Simulation summary

formula	space group	case	theory	remark	result
Al7BN8	Cm	Ru dopant on a B site, an ordered alloy	DD-RSH-CAM	a charge may not be stable	most positive stable charge 3 e
corundum (alumina)	-	Sr dopant on an Al site	HSE06	a lower state may be missing; a further charge may be stable; not checked against measurements	most positive stable charge 1 e; lowest stable net charge -1 e
zinc-blende GeSi	F-43m	Li interstitial	r2SCAN with HSE06 band edges	a lower state may be missing	most positive stable charge 1 e; lowest stable net charge 0.00 e
GaAs (gallium arsenide)	-	S dopant on an As site	r2SCAN with HSE06 band edges	this method missed its lab check	most positive stable charge 1 e; lowest stable net charge 0.00 e
cubic aluminum phosphide	-	Fe interstitial	DD-RSH-CAM	a lower state may be missing; a further charge may be stable; this method missed its lab check	most positive stable charge 2 e; lowest stable net charge 0.00 e
Zn2SnO4 (zinc orthostannate)	P4_122	Y dopant on a Zn site, on the 4c site with 4 O neighbours at a mean 1.99 Å	r2SCAN with HSE06 band edges	a further charge may be stable; this method missed its lab check	most positive stable charge 1 e; lowest stable net charge 0.00 e
rhombohedral antimony telluride	R-3m	Zn dopant on a Sb site	r2SCAN+rVV10 with HSE06 band edges	this method missed its lab check	most positive stable charge 0.00 e; lowest stable net charge -1 e
Al3YN4	Cm	Na interstitial, an ordered alloy	HSE06	a lower state may be missing; a further charge may be stable; this method missed its lab check	most positive stable charge 1 e; lowest stable net charge 0.00 e
cubic Sc2O3	Ia-3	Mg on Sc's site, on the 24d site with 6 O neighbours at a mean 2.12 Å	DD-RSH-CAM	a further charge may be stable; this method missed its lab check	most positive stable charge 3 e; lowest stable net charge -1 e
HfZrO4 (HZO)	Cmmm	As dopant on a Hf site	r2SCAN with HSE06 band edges	this method missed its lab check	most positive stable charge 1 e; lowest stable net charge -1 e
rutile titanium dioxide	-	Pd dopant on a Ti site	HSE06	a further charge may be stable	most positive stable charge 0.00 e
AlAs (aluminum arsenide)	-	Ru dopant on an Al site	r2SCAN with HSE06 band edges	-	most positive stable charge 1 e; lowest stable net charge -1 e
h-BN	P63/mmc	interstitial Co	r2SCAN+rVV10 with HSE06 band edges	a lower state may be missing; a further charge may be stable	most positive stable charge 1 e; lowest stable net charge -1 e
wurtzite CdSe	P63mc	interstitial Mg	HSE06	a further charge may be stable; a lower state may be missing; this method missed its lab check	most positive stable charge 2 e; lowest stable net charge 0.00 e
free-standing 1T-SnS2 monolayer with As at the S site	-	-	dielectric-dependent range-separated hybrid r2SCAN	a further charge may be stable; a charge is only barely stable	stable charge state, max. 2 e; lower end of the range of stable charges -1 e
Si2CN4 (silicon carbodiimide nitride)	Aea2	Al interstitial	HSE06	a lower state may be missing; a further charge may be stable; this method missed its lab check	most positive stable charge 3 e
α-quartz SiO2	P3221	interstitial Na	HSE06	a lower state may be missing; a further charge may be stable; this method missed its lab check	most positive stable charge 1 e; lowest stable net charge 0.00 e
ZnSe (zinc selenide)	-	In dopant on a Zn site	DD-RSH-CAM	a charge may not be stable; a further charge may be stable; this method missed its lab check	most positive stable charge 1 e; lowest stable net charge -1 e
2H-tungsten disulfide	-	F interstitial	HSE06	a lower state may be missing; this method missed its lab check	most positive stable charge 0.00 e; lowest stable net charge -1 e
tetragonal germanium dioxide	-	N dopant on an O site	r2SCAN with HSE06 band edges	this method missed its lab check	most positive stable charge 0.00 e; lowest stable net charge -1 e
Si2ON2 (disilicon dinitride oxide)	Cmc2_1	Se dopant on a N site	DD-RSH-CAM	this method missed its lab check	most positive stable charge 1 e; lowest stable net charge -3 e
rutile SnO2	P42/mnm	Er on Sn's site	HSE06	a lower state may be missing; a charge may not be stable; the carriers may be the host's own; a further charge may be stable; not checked against measurements	most positive stable charge 1 e
tetragonal perovskite barium titanate	-	Mg dopant on a Ba site	HSE06	the perfect host is probably unstable at 0 K	most positive stable charge 4 e; lowest stable net charge 0.00 e
4H-SiC	P63mc	Cr on C's site, on the 2a site with 4 Si neighbours at a mean 1.89 Å	HSE06	a charge may not be stable; this method missed its lab check	most positive stable charge 3 e
monoclinic arsenic telluride	-	Sn dopant on an As site, on the 4i site with 6 Te neighbours at a mean 2.87 Å	DD-RSH-CAM	this method missed its lab check	most positive stable charge 1 e; lowest stable net charge -1 e
tetragonal PbTiO3	P4mm	interstitial As	HSE06	a lower state may be missing; a further charge may be stable; this method missed its lab check	most positive stable charge 5 e; lowest stable net charge -1 e
AlSb (aluminum antimonide)	-	Zn dopant on an Al site	r2SCAN+rVV10 with HSE06 band edges	this method missed its lab check	most positive stable charge 0.00 e; lowest stable net charge -1 e
MgO (magnesium oxide)	-	Li interstitial	HSE06	a lower state may be missing; this method missed its lab check	most positive stable charge 1 e; lowest stable net charge 0.00 e
orthorhombic germanium selenide	-	B dopant on a Ge site	r2SCAN+rVV10 with HSE06 band edges	a further charge may be stable; this method missed its lab check	most positive stable charge 1 e; lowest stable net charge -1 e
rhombohedral yttrium oxyfluoride	R-3m	H interstitial	HSE06	a lower state may be missing	most positive stable charge 1 e; lowest stable net charge -1 e
monoclinic HfO2	P21/c	interstitial Ti	r2SCAN with HSE06 band edges	a lower state may be missing	most positive stable charge 4 e; lowest stable net charge -2 e
ferroelectric LiNbO3	R3c	Mg on Nb's site	HSE06	a further charge may be stable	most positive stable charge 2 e; lowest stable net charge -3 e